Calculated properties

Crystal, Symmetry, Functional, Remark, Energy of formation [eV per atom], experiment
alpha-Ga2O3, R-3c, revTPSS, doubtful: it includes the strain energy of another functional's geometry, -1.90, Ga2O3 (C2/m): formation enthalpy = -261 kcal/mol (298 K)
CuSbPCl, P3m1, MACE-MPA-0+D3(BJ) (machine-learned potential), -, -0.22, -
PbTaO3Se, Amm2, PBEsol, -, -1.61, -
ordered Ge0.75Sn0.25, P-6m2, LDA, -, 0.28, -
ordered In0.8Ga0.2N, R-3m, LDA, doubtful: it includes the strain energy of another functional's geometry, -0.22, -
HgBe4Te5, I-4, r2SCAN, -, -0.39, -
IrCu2Al, Cmmm, SevenNet-l3i5 (machine-learned potential), -, -0.18, -
B2AlN3, I-4m2, MACE-MPA-0 (machine-learned potential), -, -1.03, -
ordered Cd0.5Zn0.5O, P3m1, PBE+D3, doubtful: it includes the strain energy of another functional's geometry, -1.19, -
BiSb, Fm-3m, PET-OMAD-S (machine-learned potential), -, 0.02, -
Ta2O5, Pmm2, PBE, -, -2.79, "Ta2O5 (β): formation enthalpy = -489 kcal/mol (powder, 298.15 K, combustion bomb calorimetry)"
K2V2OF10, P2/c, PBE+U, -, -2.96, -
VWCN, P3m1, PBEsol, -, -0.69, -
HfTi3AlN3, P-6m2, r2SCAN, -, -1.65, -
Na3CuBr4, P-43m, PBE, -, -1.25, -
ordered Hf0.75Zr0.25O2, C2/c, SevenNet-l3i5 (machine-learned potential), -, -3.45, -